Calculated properties

Ga(C2H5)3 + CH3 → Ga(C2H4)(C2H5)2 + CH4 TS (abstraction, gas phase), on the doublet potential energy surface | ωB97X-D3(BJ) | breaking C–H bond length: 1.30 Å | bond order (Mayer) of the C–H bond undergoing cleavage: 0.58 | length of the forming C–H bond: 1.41 Å | Mayer bond order (MBO) of the C–H bond being formed: 0.46
product complex for the gas-phase abstraction reaction Ga(CH3)3 + O → Ga(CH2)(CH3)2 + OH, spin triplet | ωB97X-D3(BJ) | scissile C–H bond distance: 3.17 Å | Mayer bond order of the C–H bond broken in the reaction: 0.00 | r_O–H (bond formed during the reaction): 0.96 Å | MBO(O–H) for the bond formed during the reaction: 0.95
gas-phase abstraction Ni(EtCp)2 + OH → Ni(cyclo[C(CH2CH2)CHCHCHCH])(EtCp) + H2O | ωB97X-D3(BJ) | C–H interatomic distance for the bond that reacts in the first reactant: 1.10 Å | MBO(C–H) for the reacting bond in the first reactant: 0.97 | first reactant's Hirshfeld charge on nickel: 0.22 e | Hirshfeld partial charge on C at the reaction center of the first reactant: -0.12 e
complex formed between Ga(C2H5)3 and CF3 prior to the gas-phase abstraction yielding Ga(CH3CH)(C2H5)2 and CHF3, calculated as a doublet | ωB97X-D3(BJ) | scissile C–H bond distance: 1.10 Å | Mayer bond order of the C–H bond broken in the reaction: 0.93 | r_C–H (bond formed during the reaction): 3.04 Å | MBO(C–H) for the bond formed during the reaction: 0.00